First-principles data

Calculations on the (010) surface of BaSbBr [Fdd2] (10.2 Å film) with PBEsol yield a mean nearest-neighbor separation of 2.976 angstrom, a distance between the top and bottom atomic planes of the slab of 7.370 angstrom and a minimum distance between any two atoms of 2.725 angstrom. Calculations on the (100) surface of orthorhombic ordered Sn0.5Si0.5O2 [Pmn21, orthorhombic] (5.9 Å slab) with HSE06@PBE yield a VBM depth below vacuum of 8.9 eV. Calculations on the (010) surface of Ta2Nb2CN3 [C2/m] (4.5 Å film) with r2SCAN (remark: doubtful: it includes the strain energy of another functional's geometry) yield a surface energy γ of 2.9 J m⁻². With PBE, we obtain for the (110) surface of orthorhombic Ta2O5 [Cmmm, orthorhombic] (11.1 Å slab) (remark: doubtful: it includes the strain energy of another functional's geometry) a surface energy γ of 0.5 J m⁻².